| Crystal | Case | Functional | Remark | QCC C_Q for Zn-67 [MHz] |
|---|---|---|---|---|
| amorphous InGaZnO4 of low density (5.53 g/cm³) | Zn atom (bonded to 4 O; 2.81 Å from the defect) at interstitial H (charge +1; as a hydroxyl; nearest metals Zn at 2.3 Å, Ga at 2.4 Å, Zn at 2.8 Å, Zn at 2.9 Å and Zn at 3.1 Å) | HSE06 on r2SCAN geometries | such values missed their lab check; a learned potential made the glass | 14.2 |